Simulation summary

1. Li+Zr co-substituted rocksalt GaN (cation-site fractions: 2.08% Li, 4.17% Zr), σ = 0, single SQS configuration, Ga45Zr2LiN48: DFT (PBEsol) (remark: not checked against measurements) lattice constant a 4.243 Å
2. Al(C2H5)F2* on Al-terminated Al3Ta(110): optB88-vdW//rev-vdW-DF2 (remark: the same calculation in rev-vdW-DF2 missed its lab check) E_ads (negative if bound) -2.19 eV, E_f (vs. Al(s), CH4(g), HF(g), H2(g)) -3.74 eV
3. gas-phase reaction SiMe(OMe)3 + HF → SiF(OMe)3 + CH4: PBE0-D3(BJ) absolute wavenumber of the transition state's imaginary normal mode 824 cm-1, TS F-H bond distance (cleaving bond) 1.222 Å, TS Si-C bond distance (cleaving bond) 2.092 Å, C···H separation in the TS structure for the nascent bond 1.299 Å, Si···F separation in the TS structure for the nascent bond 2.001 Å
4. Zr (P6_3/mmc), interstitial Si atom: PBEsol on r2SCAN geometries (remark: not checked against measurements) dissolution energy of Si, referenced to bulk Si 0.23 eV
5. isolated neutral P–I atom pair, lowest-energy electronic state found: scalar-relativistic r2SCAN energy of the HOMO with the atoms 2 Å apart -5.15 eV, energy of the HOMO with the atoms 2.2 Å apart -5.56 eV
6. (0001)-oriented α-Al2O3 with a hydroxylated surface (15.3 bridging OH sites/nm²), band of the rock of CH3 bonded to O (6 modes per cell) at the reacting site after the step O-H* + Hf(OMe)4 → O-Hf(OMe)3* + MeOH, 1.4 nm² surface cell: DFT (PBEsol) (remark: such values missed their lab check in r2SCAN+rVV10; the product may have lower forms) intensity-weighted band center in the harmonic approximation 1132 cm-1
7. rhombohedral perovskite LaAlO3, substitutional Sn on the Al site, charge +1, atom: Al with 6 O at 1.90 to 1.91 Å, 5.4 Å from the defect: PBEsol ΔSCF on r2SCAN geometries (remark: such values missed their lab check, which had only other elements) ΔBE(Al 2p) vs. defect-free bulk 0.09 eV
8. gas-phase reaction Cu3I3 → 3 CuI: CCSD(T)//PBE0-D3(BJ) (remark: not checked against measurements) ΔHd at 298 K (dissociation) 560.9 kJ/mol
9. Mg at the Σ11 (113)[1-10] symmetric tilt grain boundary of fcc Ir, Ir-site substitution at the loosest site, GB area per solute 0.86 nm²: r2SCAN meta-GGA (remark: this method missed its lab check) segregation energy from substitutional solution in bulk iridium (negative when the solute is bound) -0.21 eV
10. Au (Fm-3m), N migration by the interstitial mechanism, path: the lowest for long-range travel: r2SCAN meta-GGA (remark: the same calculation in PBEsol missed its lab check) minimum eigenvalue of ΔPij = Pij(saddle) − ⟨Pij(ground state)⟩, averaged over orientations, P being the elastic dipole tensor (positive for expansion) -2.4 eV, intermediate principal component of the activation elastic dipole, saddle point minus orientation-averaged ground state (positive if it expands the crystal) 0.9 eV, maximum eigenvalue of the elastic dipole difference P_saddle − ⟨Pgs⟩, with ⟨ ⟩ the average over orientations (positive = expansive) 0.9 eV
11. gaseous H2S, name: hydrogen sulfide: binary-encounter-Bethe (BEB) theory on Hartree-Fock orbitals with an ωB97M-V threshold (remark: not checked against measurements) total electron-impact ionization cross section at 100 eV 4.19 Å², total electron-impact ionization cross section at 200 eV 3.13 Å², total electron-impact ionization cross section at 500 eV 1.75 Å², total electron-impact ionization cross section at 1000 eV 1.04 Å²
12. MeCHO adsorbed on amorphous Si3N4 with 4.3 NH2 and 4.3 NH per nm², coverage 0.86 per nm², intact: RPBE-D3//r2SCAN+rVV10 (remark: not checked against measurements; one small patch, and a learned potential made the glass; the surface is metastable, as it has a lower form; at best metastable, as a reacted form is lower in r2SCAN+rVV10) adsorption energy E_ads (negative = exothermic) -0.45 eV
13. aqueous cleavage of the Si-N bond of Si(OH)3-NH2 (a cluster model of silicon nitride) by water (helped by acetic acid), with 3 extra explicit water molecules and 1 M etchant, via an associative route: ωB97M-V/C-PCM//B3LYP-D4 (remark: this method missed its lab check; ωB97M-V's Si-N barriers are far below those from measured etch rates) ΔG‡ at 25 °C (maximum rise in G from the reactants or any prior minimum) 24.8 kJ/mol, log10 of the Eyring rate constant per bond (s⁻¹) at 25 °C and 1 M etchant 8.4
14. wz-AlN:Ca,Hf with 8.33% Ca and 8.33% Hf as percentages of all cation sites, (0001) film, in-plane biaxial strain +3%, a single quasi-random Al40Ca4Hf4N48 configuration: r2SCAN+rVV10 (remark: not checked against measurements) open-circuit longitudinal sound velocity along the c axis 8.42 km s⁻¹
15. amorphous In-Ga oxide (In:Ga = 1:2), Ga atom (neighbours O at 1.89, 1.95, 1.98, 2.03 and 2.05 Å; nearest metal Ga at 3.02 Å; 1.79 Å from the defect) at an O vacancy (charge +1; the missing O was bonded to 1 In and 3 Ga; nearest metals Ga at 1.8 Å, Ga at 1.8 Å, Ga at 2.3 Å, In at 2.8 Å and Ga at 3.1 Å): HSE06 on r2SCAN geometries (remark: a learned potential made the glass; this form is never the stable one in HSE06) s contribution to the local spin moment in the PAW sphere 0.019 electrons, p contribution to the atom's net spin in its projector augmented-wave (PAW) sphere 0.022 electrons, d contribution to the atomic spin moment inside the PAW sphere 0.010 electrons
16. a free-standing (10-10) film of 6 cation layers cut from wurtzite (P63mc) ZnO, 2×1 cell, with 2 HF taken up on each face per 34 Å² cell: one-shot HSE06 on r2SCAN+rVV10 orbitals and geometries (remark: not checked against measurements; sensitive to the arrangement of H; the k-mesh can miss a band edge) χ (bulk CBM, two-surface average) 6.55 eV
17. bare Cu(111), Cl atom (bonded to As, and to Cu of the surface) of intact adsorbed AsCl3, coverage 1.14 per nm²: r2SCAN+rVV10 (remark: at best metastable, as a reacted form is lower) chlorine–arsenic bond length 2.32 Å, length of the Cl-Cu bond to the substrate 2.49 Å, height h above the top non-H atom of the adsorbate-free slab 2.6 Å
18. α-quartz SiO2 (P3_221), substitutional Te on the O site, lowest formation energy configuration for each q: HSE06 hybrid DFT (remark: the supercell may bias an open shell's anisotropy; not checked against measurements) lowest of the three principal elastic dipole components, charge +1, Fermi level pinned to the VBM (positive = lattice dilation) 1.7 eV, middle eigenvalue of the elastic dipole tensor, charge state +1, EF at the valence band maximum (positive for lattice expansion) 4.7 eV, largest eigenvalue of the defect force-dipole tensor at charge +1, with the Fermi level at the valence band edge (positive when the defect expands the lattice) 14.4 eV
19. bare (100)-oriented TiN surface, ordered monolayer of the amine C18H39N (R-NH2 → RNH2*, R = octadecyl), molecules packed at 3.2 per nm², 2 to a cell: optB88-vdW on rev-vdW-DF2 geometries (remark: not checked against measurements) ΔE_rxn per molecule (vs uncoated surface + gas, negative if favourable) -3.00 eV
20. polar orthorhombic HfO2 (space group 29) with cation-site Mg at 6.25% and compensating O vacancies on 3.12% of the O sublattice, (001) layer strained biaxially by 0%, random alloy modelled by a single Hf30Mg2O62 SQS, no domain walls, long axis as 1 and polarization direction as 3, fluorite taken as the nonpolar reference: r2SCAN meta-GGA (remark: not checked against measurements) d33,f along the film normal -1.85 pm/V
21. slab model of the orthorhombic Pca21 Hf0.5Zr0.5O2 (010) surface (free-standing, 6 cation layers), c-axis polarization, alternating hafnium and zirconium planes, H2O uptake of 3 per 27 Å² per side: HSE06 on r2SCAN+rVV10 geometries (remark: the same calculation in r2SCAN+rVV10 missed its lab check) surface formation energy (mean of both faces, relative to the crystal and free H2O at 0 K) -0.28 J m⁻², adsorption energy per H2O relative to the bare film (negative if favorable) -1.162 eV
22. H interstitial in amorphous In-Ga-O (In:Ga = 2:1), 3 sites averaged, 3 In around the site: HSE06 hybrid DFT (remark: a learned potential made the glass; probably too shallow; leaves out levels buried in the valence band) filled Kohn-Sham level of H relative to the conduction band minimum, charge -1 -1.92 eV
23. rupture of the Ge–H bond in GeH(GeH3)2-H (a cluster representing germanium) on reaction with NH2O⁻ in aqueous medium, 3 more waters included explicitly, 1 mol dm⁻³ etchant, proceeds directly with no adduct: ωB97M-V/SMD//B3LYP-D4 (remark: this method missed its lab check) ΔG(separated reactants → reactant complex) at 25 °C 21.7 kJ/mol, free energy change at 25 °C from the separate reactants to the transition state for Ge-O bond making, Ge-H bond breaking and 2 H transfers 126.0 kJ/mol, Gibbs free energy of the product complex relative to the separated reactants at 25 °C 25.1 kJ/mol
24. Ta (Im-3m), free-standing wire, 1.06 nm across and running along [100],, 16-atom repeat unit: r2SCAN meta-GGA (remark: magnetic here, unlike the bulk, perhaps spuriously) average bond length change upon relaxation from the ideal cut -2.6 %, maximum internuclear distance across the wire 9.3 Å